Relaxed structures from a DFT study of benzotriazole adsorbed on bare monoclinic HfO2(-111)

They can include metastable forms and reference structures, such as a clean host or a free molecule. Learned potentials proposed many of the starting structures, and made any amorphous part.

A slab (C6H5Hf36N3O72), relaxed in r2SCAN+rVV10 with the first 36 atoms held:
122
Lattice="11.8704 0 0 -4.9449 11.0328 0 0 0 30" pbc="T T F"
O 7.925 3.174 5
O 2.319 6.852 5
O -3.286 10.529 5
O 10.59 0.415 5.448
O 4.985 4.093 5.448
O -0.62 7.771 5.448
O 4.385 0.5 5.553
O -1.22 4.177 5.553
O 5.045 7.855 5.553
O 8.164 0.628 5.949
Hf 9.442 2.306 5.904
O 2.559 4.306 5.949
Hf 3.837 5.984 5.904
O -3.046 7.983 5.949
Hf -1.768 9.662 5.904
O 1.771 1.988 6.135
O 8.036 5.665 6.135
O 2.431 9.343 6.135
Hf 3.791 2.556 6.16
Hf -1.815 6.234 6.16
Hf 4.451 9.911 6.16
Hf 6.25 0.095 6.445
Hf 0.579 0.316 6.425
Hf 0.645 3.773 6.445
Hf 6.844 3.994 6.425
Hf 6.91 7.45 6.445
Hf 1.239 7.671 6.425
O 5.826 2.099 6.943
O 0.221 5.776 6.943
O 6.486 9.454 6.943
O -0.571 2.208 7.154
O 5.695 5.886 7.154
O 0.089 9.564 7.154
O 8.513 3.061 7.492
O 2.908 6.738 7.492
O -2.697 10.416 7.492
O 3.737 2.882 8.13
O -1.871 6.583 8.131
O 4.397 10.254 8.125
O 6.634 0.178 8.502
O 1.035 3.861 8.495
O 7.301 7.529 8.498
O 0.221 0.262 8.734
O 6.495 3.943 8.731
O 0.892 7.631 8.733
Hf 5.488 2.02 9.031
Hf -0.124 5.709 9.023
Hf 6.161 9.376 9.042
O 4.216 0.428 9.24
O -1.394 4.112 9.171
O 4.881 7.779 9.182
Hf -0.282 2.243 9.27
Hf 5.986 5.918 9.272
Hf 0.363 9.61 9.312
Hf 8.543 3.547 9.499
Hf 2.941 7.206 9.47
Hf -2.689 10.87 9.51
O 9.654 1.672 9.595
O 4.037 5.351 9.566
O -1.564 9.029 9.576
Hf 8.382 0.087 9.727
Hf 2.766 3.76 9.731
Hf -2.85 7.451 9.764
O 1.767 1.83 10.038
O 8.032 5.518 10.049
O 2.432 9.186 10.049
O 7.224 1.921 10.275
O 1.619 5.615 10.269
O -3.981 9.276 10.278
O 4.535 2.908 10.63
O -1.083 6.566 10.632
O 5.128 10.193 10.627
O -0.239 2.8 11.256
O 6.004 6.388 11.284
O 0.437 10.042 11.35
O 8.827 3.569 11.616
O 3.228 7.272 11.597
O -2.352 10.921 11.659
O 2.434 3.702 11.803
O 3.085 11.027 11.83
O -3.204 7.352 11.853
Hf 2.151 9.075 12.224
Hf 1.394 1.793 12.301
Hf 7.605 1.997 12.326
Hf 7.698 5.46 12.348
Hf 2.022 5.681 12.323
O 0.163 0.148 12.358
Hf -3.563 9.361 12.45
Hf 4.48 3.251 12.591
Hf -1.106 6.879 12.591
Hf 5.136 10.598 12.589
O 6.499 3.781 12.652
O 0.946 7.473 12.721
O 5.699 1.437 12.85
O 0.133 5.136 12.849
Hf -1.185 3.474 12.864
Hf 5.107 7.159 12.874
O 6.36 8.852 12.859
Hf -0.634 10.883 12.915
O -1.535 8.845 13.005
O 9.473 1.603 13.206
O 3.272 1.756 13.234
O 3.881 5.295 13.211
O -2.318 5.346 13.323
O 3.922 9.028 13.323
O 0.313 2.554 13.756
O 6.609 6.284 13.778
O 1.076 9.977 13.88
N -3.209 10.196 14.534
H 0.927 9.394 14.63
N -1.958 10.654 14.838
H 5.862 9.852 15.143
C -4.019 10.659 15.517
C 6.478 10.51 15.75
N 3.019 0.329 15.926
C 1.743 0.363 16.401
C 10.905 0.125 16.852
H 9.846 0.04 17.067
C 1.206 0.998 17.526
C -0.153 0.88 17.725
H 1.837 1.563 18.2
H -0.614 1.366 18.576
